## Mg2AlTaN4 (Pmn21, No. 31)
r2SCAN meta-GGA results
ΔHf: -1.35 eV/atom

## La2GeSb (Cmcm, No. 63)
r²SCAN+rVV10 results
ΔHf: -1.17 eV/atom

## Rb3AlBi2 (Ibam)
r²SCAN+rVV10 results
ΔHf: -0.45 eV/atom

## CaBe2(PO4)2 (P21/c)
r2SCAN meta-GGA results
ΔHf: -2.91 eV/atom

## B2 HoCd
r2SCAN meta-GGA results
ΔHf: -0.39 eV/atom

## TiMo2 (I4/mmm)
r2SCAN meta-GGA results
ΔHf: -0.15 eV/atom

## Sr4SiAt4 (C2/m)
r²SCAN+rVV10 results
ΔHf: -1.33 eV/atom

## Sc3ZrCo (C2/m, No. 12)
r2SCAN meta-GGA results
ΔHf: -0.04 eV/atom